DFT results

When a free-standing (111) film of 5 cation layers cut from rhombohedral (R3) HfO2 (indexed on a 5.1 × 5.1 × 5.1 Å cell, at -1.5% biaxial strain, bare, faces named by its polarization as cut) is calculated with r2SCAN+rVV10 (remark: not checked against measurements), the energy of the corresponding bulk at the same strain with respect to unstrained monoclinic (P21/c) bulk is 207.9 meV per cation.
We ran DFT (r2SCAN) on an O atom (bonded to 2 In and 1 Ga; 2.97 Å from the defect) at an O vacancy holding one H (charge -1; as H on metal; the missing O was bonded to 1 In, 1 Ga and 1 Zn; nearest metals In at 2.2 Å, In at 2.6 Å, Ga at 3.3 Å, Zn at 3.6 Å and Ga at 3.8 Å) in amorphous In-Ga-Zn oxide (In:Ga:Zn = 2:1:1) (remark: not checked against measurements; a learned potential made the glass; it may ionize in a larger cell; metals trap two of the electrons, and in HSE06 such forms are almost never as stable as charge +1; includes a lasting rearrangement of the glass; without the cell's charged background, about 0.2 eV higher per unit of positive charge; with the core hole its sign may differ) and found that its initial-state O 1s core-level shift (CLS) from the mean O binding energy in the defect-free film is -0.10 eV and its defect-induced initial-state shift in the O 1s binding energy of the same atom is 0.12 eV.
When wurtzite AlN with Mg on 25% of the cation sites and Ta on 12.5% of the cation sites ((0001) film at +1% biaxial strain, one quasi-random Al30Mg12Ta6N48 cell) is calculated with DFT-LDA (remark: the same calculation in r2SCAN+rVV10 missed its lab check), the optical dielectric constant normal to the c-axis is 5.14 and the high-frequency dielectric constant parallel to the c axis is 5.60.
We ran RPBE//rev-vdW-DF2 on the reaction MoCp(CO)2(NO)* → Mo(CO)2(NO)* + (Cp)* on Mo(110) precovered with 11.4 H per nm² (supercell area of 1.75 nm²) (remark: DFT didn't follow the whole path) and found that its transition-state level on the energy profile, with the gas-phase reactant as zero is 1.88 eV.
When the tungsten interstitial (W_{i}) in hexagonal lanthanum sesquioxide is calculated with r2SCAN with HSE06 band edges (remark: a lower state may be missing; an unsure finite-size correction), the ZPL position for electron capture by a center of charge +6 is 2.80 eV, the E_rel (e⁻ capture at q = +6) is 0.96 eV, the average vibrational quantum for electron capture by a centre of charge +6 is 65 meV, the lower limit of the Huang-Rhys parameter for electron capture at q = +6 is 14.7, the classical barrier height E_b for radiationless electron capture at defect charge +6 is 0.88 eV and the emission bandwidth at 300 K for electron capture by a center of charge +6 is 0.64 eV.
We ran DFT (r2SCAN) on a Zn atom (bonded to 4 O; 3.56 Å from the defect) at an O vacancy holding two H (charge +2; as one H on metal and a hydroxyl; the missing O was bonded to 1 In, 1 Ga and 1 Zn; nearest metals Zn at 1.9 Å, In at 2.1 Å, Ga at 2.7 Å, Zn at 3.4 Å and Zn at 3.4 Å) in reduced-density amorphous InGaZnO4 (ρ = 5.53 g cm⁻³) (remark: not checked against measurements; a learned potential made the glass; without the cell's charged background, about 0.2 eV higher per unit of positive charge; with the core hole its sign may differ) and found that its initial-state Zn 1s core-level shift (CLS) from the mean Zn binding energy in the defect-free film is 0.18 eV and its defect-induced initial-state shift in the Zn 1s binding energy of the same atom is 0.06 eV.
When the gas-phase dissociation CClBr3 → CBr3 + Cl is calculated with B2GP-PLYP-D3(BJ)//ωB97X-D3(BJ) (remark: not checked against measurements), the bond dissociation energy at 0 K is 2.84 eV.
When Y2Ir3Si5 (space group Ibam) (r2SCAN structure, axes c < a < b) is calculated with r2SCAN + SOC, the product of bulk resistivity and electron mean free path for current along a, with constant mean free path is 37.2 ×10⁻¹⁶ Ω m², the ρ₀λ product along b (constant mean free path approximation) is 38.4 ×10⁻¹⁶ Ω m², the ρ₀λ product along c (constant mean free path approximation) is 34.0 ×10⁻¹⁶ Ω m² and the ρλ product (constant mean free path, from the direction-averaged conductivity) is 36.5 ×10⁻¹⁶ Ω m².
We ran DD-PBE0 on HSE06 geometries on the platinum interstitial (Pt_{i}) in α-quartz silicon(IV) oxide (defect charge -1, electron spin 1/2, point symmetry ~C1) (remark: this charge is never the stable one) and found that its integrated spin density summed over all O sites is 0.37 electrons, its integrated spin density summed over all Pt sites is 0.55 electrons and its integrated spin density summed over all Si sites is 0.08 electrons.
When AsH3 adsorbed on Ir(111), with a quarter layer of O in fcc hollows (2×2) (coverage 0.98 per nm², intact) is calculated with rev-vdW-DF2 (remark: not checked against measurements), the adsorption energy, defined as E(adsorbate/surface) − E(surface) − E(free adsorbate) is -1.56 eV.
When interstitial Ar in 2H-MoS2 (space group P63/mmc) (with the pure elements as reservoirs) is calculated with r2SCAN+rVV10 with HSE06 band edges (remark: a lower state may be missing; not converged with the cell's size; not checked against measurements), the energy of defect formation with the Fermi level at the gap centre is 3.85 eV and the defect charge state q (E_F at midgap) is 0.00 e.
We ran transition-state theory on HSE06-D3(BJ)//r2SCAN+rVV10 on the reaction [C4H9S]* + MoO2Cl2 → Cl* + [C4H9S]MoO2Cl at a full inhibitor layer of butanethiol (bound by BuSH + OH* → C4H9S* + H2O; 2.7 per nm²) on a-TiO2 slab with 4.1 surface OH per nm² (1.46 nm² supercell, gas pressure 10 Pa) (remark: not checked against measurements; in the adsorbed product the ligand only bridges to the surface; one patch of a glass that a learned potential made; with estimated vibrations) and found that its E_A (Arrhenius) for volatile product desorption at 400 °C is 1.61 eV and its log10 of the desorption rate constant of the gaseous product in s⁻¹ at 400 °C is 7.5.